Computed values

According to PBEsol, a neutral Si vacancy in rhombohedral NbSiC2 [#160] (supercell of 28 atoms) has a density of states within about 0.4 eV of the Fermi level of 0.305 states/eV per atom. According to PBE, a neutral Sn vacancy (site 1 of 3) in rhombohedral Sn3Ge5 [#160] (supercell of 32 atoms) has a density of states within about 0.4 eV of the Fermi level of 0.248 states/eV per atom. According to PBEsol, Te-site Sb (site 2 of 3) in trigonal Pt4S2Se3Te3 [#156] (site fraction 1/9) has a density of states within about 0.4 eV of the Fermi level of 0.308 states/eV per atom. At the r2SCAN level, monoclinic Fe8Co5Ni3 [#10] shows a density of states within about 0.4 eV of the Fermi level of 0.655 states/eV per atom, a spin polarisation near the Fermi level of -61.74 % and a largest spin moment on one atom of 2.988 μB. According to LDA, trigonal NbMoS3Se [#156] has a density of states within about 0.4 eV of the Fermi level of 0.381 states/eV per atom. According to WC, a nanosheet of TaMoTe4 (remark: doubtful) has a density of states within about 0.4 eV of the Fermi level of 0.598 states/eV per atom. According to PBE, W substituting for Zr in HfZrCN [P3m1] (25% W) has a density of states within about 0.4 eV of the Fermi level of 0.265 states/eV per atom. At the RPBE level, a neutral Al-on-Pd antisite (next to 6 Al and 7 Pd) in Pd5Al3 [Pbam] (32-atom cell) shows a density of states within about 0.4 eV of the Fermi level of 0.337 states/eV per atom.